Computed values

Within r2SCAN meta-GGA, Ca-doped polar orthorhombic Hf₀.₅Zr₀.₅O₂ (Pca2₁) with Ca on 3.12% of cation sites and charge-compensating vacancies on 1.56% of O sites (in-plane lattice fixed to the polar phase's (001) plane at +1% biaxial strain, most stable orientation of this phase, one Zr₁₆Hf₁₅CaO₆₃ special quasirandom structure) (remark: not checked against measurements) is found to have an energy relative to the polar orthorhombic Pca2_1 film of -5.5 meV per formula unit.
the reaction MoBr4* → MoBr3* + Br* on Mo/Si-terminated tetragonal MoSi2(110) was studied in harmonic transition-state theory on optB88-vdW//rev-vdW-DF2 (remark: the same calculation in rev-vdW-DF2 missed its lab check on barriers), where its log10 k_fwd (s⁻¹) at 200 °C equals 7.9, its log10 k_fwd (s⁻¹) at 300 °C equals 8.8, its log10 k_fwd (s⁻¹) at 400 °C equals 9.4, its log10 of the reverse rate constant in s⁻¹ at 300 °C, per site at unit coverages equals 10.8 and its log10 of the reaction probability per gas-surface collision at 300 °C equals 0.0.
pseudomorphic Zn/Rh(111) (1-ML overlayer) was studied in r2SCAN+rVV10 (remark: the slab's magnetism may be an artefact), where its work function equals 4.62 eV, its nearest-neighbour distance between first-layer atoms and substrate Rh atoms equals 2.62 Å, its net Bader charge per atom of the first layer equals 0.17 e and its abs(m_s) per atom in the topmost layer, Hirshfeld partitioning equals 0.00 Bohr magnetons.
Within r2SCAN ΔSCF on r2SCAN+rVV10 geometries, a surface Hf atom (bonded to 4 F and 4 O; 2.2 Å below the adsorbate-free surface's top heavy atom; one of 2 alike) beside intact adsorbed pyridine on fluorinated monoclinic HfO₂(1̄11) with a surface F density of 18.3 × 10¹⁴ cm⁻² (adsorbed at an areal density of 0.76/nm²) (remark: its lab check passed, but had no case like this; the surface is metastable, as it has a lower form; a bond of the surface opens; less sure for a transition metal in a compound) is found to have a XPS chemical shift of Hf 4f7/2 from the substrate component of 0.92 eV, an initial-state Hf 4f7/2 chemical shift referenced to the substrate signal of 0.59 eV and a final-state component of the Hf 4f7/2 CLS (referenced to the substrate line) of 0.33 eV.
Within r2SCAN meta-GGA, Hf on Ga's site in CuAu-I ordered InGaAs2 [P-4m2] (In and Ga in alternate (001) planes (the real alloy is mostly random), charge +1, atom: Ga with 4 As at 2.46 to 2.50 Å, 4.2 Å from the defect) is found to have a net Bader charge on Ga in the ground state of 0.69 e and a change in Ga Bader charge relative to the perfect crystal of 0.01 e.
Within transition-state theory on ωB97M-V//r2SCAN+rVV10, the reaction OH* + BuCCH → C6H9* + H2O (BuCCH = 1-hexyne) on methylated amorphous SiO₂ as a model for SiOCH, with 2.8 Si–CH₃ nm⁻² and 1.4 OH nm⁻² (surface cell area 1.45 nm², p = 10 Pa) (remark: r2SCAN+rVV10 missed its lab check on sticking probabilities; one patch of a glass that a learned potential made; the slab may have a lower form; with estimated vibrations) is found to have a log10[k(250 °C)/s⁻¹] for the adsorbed precursor state reacting of -11.9.
Within a collision-limit estimate on r2SCAN-D4//PBE0-D3(BJ), the gas-phase reaction ReH(CO)5 → ReH(CO)4 + CO (remark: not checked against measurements) is found to have an upper-bound log10 k(p→∞) at 200 °C, with k in s⁻¹ of -4.2, an upper-bound log10 k(p→∞) at 300 °C, with k in s⁻¹ of -0.2 and an upper-bound log10 k(p→∞) at 400 °C, with k in s⁻¹ of 2.7.
Within ωB97M-V//ωB97X-D3(BJ), gaseous Rh(PMe3)⁻ (anion of: (trimethylphosphine)rhodium) (remark: more diffuse functions might bind the anion more; the ion is at best metastable) is found to have a ground-state multiplicity of 1.
a Si DB with three Si nearest neighbours near the interface of Si(001)/SiO₂/HfO₂ (0.6 Å into the Si from interface 4, the lower (001) face of Si against SiO2, total charge 0, reaction: Si-F + H2O → Si-OH + HF) was studied in r2SCAN+rVV10 (remark: one path at one site in one model; not checked against measurements), where its reactant-state energy measured from the neutral passivated site and a gas-phase H₂O molecule at infinite separation equals -0.01 eV, its E(TS) w.r.t. isolated passivated site (q = 0) + gas-phase H₂O equals 1.31 eV and its relative energy of the final state (zero = neutral passivated site alone + H₂O gas) equals 0.30 eV.
monoclinic (P21/c) ZrO2 with La on 6.25% of the cation sites, Ti on 3.12% of the cation sites and compensating vacancies on 1.56% of the O sites (stress-free, one quasi-random Zr29La2TiO63 cell) was studied in GGA-PBEsol (remark: not checked against measurements), where its E − E_Pca2_1 equals -32.4 meV per formula unit.
A suspended (111)-oriented film, 1.23 nm in thickness, of cobalt disilicide [Fm3̄m, cubic] (conduction along [12̄1] at 300 K, slab of 12 atomic layers cleaved to leave Si 0.77 Å above the underlying Co plane on each face, ordered array of 8.2 O adatoms per nm² on the upper face) was studied in RPBE on rescaled r2SCAN geometries (remark: not checked against measurements), where its Sharvin conductance per unit width equals 11.0 G₀/nm, its specific ballistic conductance G_b/A equals 0.684 ×10¹⁵ S/m², its ballistic G/A as a fraction of the bulk value equals 0.857, its σ/σ_bulk (same constant τ) equals 0.587 and its ballistic conductance relative to the clean film along the same crystal direction equals 0.823.
β-Ga2O3 (C2/m) with Ta on 8.33% of the Ga sites (3.2×10²¹ cm⁻³) (periodic array of neutral dopants, site beside 6 O, at the undoped r2SCAN lattice, no spin-orbit coupling) was studied in LAK on r2SCAN geometries (remark: not checked against measurements; dopant states pin the Fermi level, so the carrier count is an estimate), where its supercell magnetic moment per dopant atom equals 1.34 Bohr magnetons, its magnetic moment of the tantalum atom equals 0.95 Bohr magnetons and its magnetic moment on the atoms neighboring Ta equals 0.02 Bohr magnetons.